First-principles data

| compound | symmetry | case | method | remark | result |
|---|---|---|---|---|---|
| 1T-titanium disulfide | P-3m1, no. 164 | germanium incorporated on the titanium sublattice, 1 of 9 replaced | PBEsol+DMFT | - | highest long-lived on-site d-electron moment in the paramagnetic (PM) phase 0.010 μB; max. d-shell μ_inst 1.445 μB |
| Mn5FeNi4 | P4/m | - | PBEsol+DMFT | - | highest long-lived on-site d-electron moment in the paramagnetic (PM) phase 3.620 μB; max. d-shell μ_inst 3.757 μB |
| ZrIrCoZn | F-43m | Fe substituting for Ir, 1 in 8 | PBEsol+DMFT | - | highest long-lived on-site d-electron moment in the paramagnetic (PM) phase 0.304 μB; max. d-shell μ_inst 1.705 μB |
| Sn4MnTe5 | I4, no. 79 | - | PBEsol+DMFT | not the ground state | highest long-lived on-site d-electron moment in the paramagnetic (PM) phase 4.820 μB; max. d-shell μ_inst 4.840 μB |
| FeCd4OSe4 | I-4, no. 82 | - | PBEsol+DMFT | - | highest long-lived on-site d-electron moment in the paramagnetic (PM) phase 3.435 μB; max. d-shell μ_inst 3.493 μB |
| D019 trinickel aluminide | - | - | PBEsol+DMFT | - | highest long-lived on-site d-electron moment in the paramagnetic (PM) phase 0.145 μB; max. d-shell μ_inst 0.999 μB |
| iron | R-3m, no. 166 | - | PBEsol+DMFT | - | highest long-lived on-site d-electron moment in the paramagnetic (PM) phase 0.463 μB; max. d-shell μ_inst 1.897 μB; quasiparticle mass enhancement 1.602 |
| TiGeTe6 | C2/m, no. 12 | two-dimensional structure, 1-layer slab | PBEsol+DMFT | - | highest long-lived on-site d-electron moment in the paramagnetic (PM) phase 0.036 μB; max. d-shell μ_inst 1.571 μB |
| Heusler AlCo2Ta | - | lanthanum incorporated on the tantalum sublattice, 1 of 8 replaced | PBEsol+DMFT | - | highest long-lived on-site d-electron moment in the paramagnetic (PM) phase 0.553 μB; max. d-shell μ_inst 1.471 μB |
| Ni5Cr | P-62m, no. 189 | - | PBEsol+DMFT | - | highest long-lived on-site d-electron moment in the paramagnetic (PM) phase 1.344 μB; max. d-shell μ_inst 2.470 μB; quasiparticle mass enhancement 1.935 |
| AlPtMo5Ti | Pmm2, no. 25 | neutral platinum monovacancy, 32 atoms per supercell | PBEsol+DMFT | - | highest long-lived on-site d-electron moment in the paramagnetic (PM) phase 0.151 μB; max. d-shell μ_inst 1.784 μB |
| AlZnBaSi2 | I-4m2, no. 119 | cobalt incorporated on the silicon sublattice, 10% Co substitution | PBEsol+DMFT | - | highest long-lived on-site d-electron moment in the paramagnetic (PM) phase 0.180 μB; max. d-shell μ_inst 1.325 μB |
| NiC4N2H8O4 | C2/m, no. 12 | chlorine incorporated on the oxygen sublattice, 1 of 8 replaced | PBEsol+DMFT | - | highest long-lived on-site d-electron moment in the paramagnetic (PM) phase 1.850 μB; max. d-shell μ_inst 1.893 μB |
| V2Zr4C3N3 | P3m1, no. 156 | - | PBEsol+DMFT | - | highest long-lived on-site d-electron moment in the paramagnetic (PM) phase 0.966 μB; max. d-shell μ_inst 1.955 μB |
| AlAg2Mn2S6 | C2/m, no. 12 | - | PBEsol+DMFT | - | highest long-lived on-site d-electron moment in the paramagnetic (PM) phase 2.629 μB; max. d-shell μ_inst 2.936 μB |
| MnRuFeAl | R3m | neutral Fe vacancy, 32-atom cell | PBEsol+DMFT | - | highest long-lived on-site d-electron moment in the paramagnetic (PM) phase 2.726 μB; max. d-shell μ_inst 3.100 μB |
| KMnF3 | P21/m | - | PBEsol+DMFT | not the ground state | highest long-lived on-site d-electron moment in the paramagnetic (PM) phase 4.912 μB; max. d-shell μ_inst 4.920 μB |
| silver arsenate | P-43n, no. 218 | copper incorporated on the arsenic sublattice, 1 of 4 replaced | PBEsol+DMFT | - | highest long-lived on-site d-electron moment in the paramagnetic (PM) phase 0.554 μB; max. d-shell μ_inst 0.930 μB |
| Co3Pt2Al | P4/mmm | - | PBEsol+DMFT | - | highest long-lived on-site d-electron moment in the paramagnetic (PM) phase 1.511 μB; max. d-shell μ_inst 1.886 μB; quasiparticle mass enhancement 2.734 |
| MoFeRh14 | P4/mmm | Ni substituting for Rh (site 2 of 5), 1 in 28 | PBEsol+DMFT | - | highest long-lived on-site d-electron moment in the paramagnetic (PM) phase 2.543 μB; max. d-shell μ_inst 2.827 μB |
| Sn4NiPd | P4/mmm, no. 123 | - | PBEsol+DMFT | - | highest long-lived on-site d-electron moment in the paramagnetic (PM) phase 0.058 μB; max. d-shell μ_inst 0.961 μB; quasiparticle mass enhancement 1.082 |
| Ru2BaO8 | C2/m, no. 12 | (110) slab, film thickness 9.4 Å | PBEsol+DMFT | - | highest long-lived on-site d-electron moment in the paramagnetic (PM) phase 0.616 μB; max. d-shell μ_inst 1.733 μB |
| AlCuFe | P4/nmm, no. 129 | (100) slab, film thickness 4.4 Å | PBEsol+DMFT | - | highest long-lived on-site d-electron moment in the paramagnetic (PM) phase 2.552 μB; max. d-shell μ_inst 2.733 μB |
| cubic perovskite MoBaO3 | - | - | PBEsol+DMFT | - | highest long-lived on-site d-electron moment in the paramagnetic (PM) phase 0.501 μB; max. d-shell μ_inst 1.792 μB |
| PdP2S6 | C2, no. 5 | two-dimensional structure, 1-layer slab | PBEsol+DMFT | - | highest long-lived on-site d-electron moment in the paramagnetic (PM) phase 0.029 μB; max. d-shell μ_inst 0.993 μB |
| Pd4Ti3 | R-3, no. 148 | copper incorporated on the palladium sublattice (8-fold site), 1 of 16 replaced | PBEsol+DMFT | - | highest long-lived on-site d-electron moment in the paramagnetic (PM) phase 0.262 μB; max. d-shell μ_inst 1.651 μB |
| NiMoP | Pnma, no. 62 | chromium incorporated on the molybdenum sublattice, 1 of 8 replaced | PBEsol+DMFT | - | highest long-lived on-site d-electron moment in the paramagnetic (PM) phase 2.565 μB; max. d-shell μ_inst 3.057 μB |
| CrIrGa2 | Fm-3m | - | PBEsol+DMFT | - | highest long-lived on-site d-electron moment in the paramagnetic (PM) phase 3.186 μB; max. d-shell μ_inst 3.482 μB |
| AlMn2Ti | P4/mmm, no. 123 | neutral titanium monovacancy, 32 atoms per supercell | PBEsol+DMFT | - | highest long-lived on-site d-electron moment in the paramagnetic (PM) phase 2.532 μB; max. d-shell μ_inst 2.980 μB |
| MoCo3 | Pmmn | - | PBEsol+DMFT | - | highest long-lived on-site d-electron moment in the paramagnetic (PM) phase 0.393 μB; max. d-shell μ_inst 1.771 μB; quasiparticle mass enhancement 1.606 |
| Sc3CoIn3Ge2 | P-62m | (10-10) surface, 6.1 Å film | PBEsol+DMFT | - | highest long-lived on-site d-electron moment in the paramagnetic (PM) phase 0.323 μB; max. d-shell μ_inst 1.440 μB; quasiparticle mass enhancement 1.206 |
| Ni2BaSi | Pmmn, no. 59 | - | PBEsol+DMFT | - | highest long-lived on-site d-electron moment in the paramagnetic (PM) phase 0.053 μB; max. d-shell μ_inst 0.944 μB; quasiparticle mass enhancement 1.178 |